First-principles data

Compound & System & Method & Remark & Result \\
\hline
an isolated pair of neutral Fe and Bi atoms & lowest electronic state found, relative to the separate atoms & scalar-relativistic ωB97M-V & not checked against measurements & interatomic potential energy U(r) at r = 0.35 Å 7729.6 eV; interatomic potential energy U(r) at r = 0.4 Å 5290.0 eV; interatomic potential energy U(r) at r = 0.45 Å 3749.1 eV; interatomic potential energy U(r) at r = 0.5 Å 2716.5 eV; interatomic potential energy U(r) at r = 0.6 Å 1459.8 eV; interatomic potential energy U(r) at r = 0.7 Å 820.6 eV \\
Al vacancy on Al/Sc-terminated C15 Al2Sc(110) & ideal cut, lowest-energy termination & RPBE & not checked against measurements; its lowest form is Al vacancy plus Al on Sc's site plus Sc on Al's site; uses lower magnetic states in which it wasn't relaxed; this ideal face wouldn't be stable in equilibrium & E_form^eff (T = 300 °C, vs. bulk crystal at exact stoichiometry) 0.86 eV \\
the reaction SiClOCH(CH3)2* → CH3CH(CH3)O* + SiCl* on Si-terminated C54-TiSi2(111) & - & harmonic transition-state theory on rev-vdW-DF2 & this method missed its lab check on barriers & log10(k_f/s⁻¹) at 200 °C 5.3; log10(k_f/s⁻¹) at 300 °C 6.4; log10(k_f/s⁻¹) at 400 °C 7.2; log10 of the reverse rate constant in s⁻¹ at 300 °C, per site at unit coverages 8.6 \\
F/a-Al₂O₃ at 7.2 F atoms nm⁻² & surface F atom (bonded to 2 Al; 1.3 Å below the surface's top heavy atom; one of 2 alike) & r2SCAN on r2SCAN+rVV10 geometries & one small patch, and a learned potential made the glass; the surface is metastable, as it has a lower form & Bader atomic charge q(F) in the electronic ground state -0.87 e; Bader atomic charge q(F) in the core-hole final state, hole charge counted -0.04 e; initial-state F 1s CLS range over like atoms (max − min) 0.58 eV \\
monoclinic HfO₂ & H interstitial, charge -1, atom: Hf with 1 H at 1.99 Å and 7 O at 2.05 to 2.31 Å, 2.0 Å from the defect & DFT (r2SCAN) & - & ground-state q_Bader(Hf) 2.58 e; change in Hf Bader charge relative to the perfect crystal -0.07 e \\
Li + Be system (two neutral atoms in free space) & lowest electronic state found, head-on collision, by centre-of-mass energy & scalar-relativistic MP2 & not checked against measurements & closest-approach distance at 1 eV 1.797 Å; closest-approach distance at 3 eV 1.448 Å; closest-approach distance at 10 eV 0.949 Å; closest-approach distance at 30 eV 0.626 Å; closest-approach distance at 100 eV 0.3986 Å; closest-approach distance at 300 eV 0.2316 Å \\
the rock-salt TiN(001) / Al-terminated θ-CuAl2(110) junction & listed from the bottom up, matched at 12:5 surface cells, strained by up to 2.2%, each crystal's close-packed rows turned from the last one's by 16° & DFT (r2SCAN) & an idealized interface; a lower structure may exist & interlayer spacing (between the lower TiN and the upper CuAl2) 2.08 Å; shortest N–Al distance across the lower TiN/upper CuAl₂ interface 1.89 Å; shortest N–Cu distance across the lower TiN/upper CuAl₂ interface 1.94 Å; shortest Ti–Al distance across the lower TiN/upper CuAl₂ interface 2.79 Å; shortest Ti–Cu distance across the lower TiN/upper CuAl₂ interface 2.61 Å \\
Ne + Ge system (two neutral atoms in free space) & lowest electronic state found, spin-unrestricted & scalar-relativistic r2SCAN & - & difference between the numbers of majority- and minority-spin electrons at 1 Å 2; difference between the numbers of majority- and minority-spin electrons at 1.1 Å 2; difference between the numbers of majority- and minority-spin electrons at 1.2 Å 2; difference between the numbers of majority- and minority-spin electrons at 1.3 Å 2; difference between the numbers of majority- and minority-spin electrons at 1.4 Å 2; difference between the numbers of majority- and minority-spin electrons at 1.5 Å 2 \\